DFT results

- Hf2O8SnTi (P2, #3): DFT (r2SCAN) (remark: doubtful: it includes the strain energy of another functional's geometry) energy of mixing ΔE_mix (reference states: HfTiO4 and HfSnO4, both in space group P2/c) 9.436 meV/atom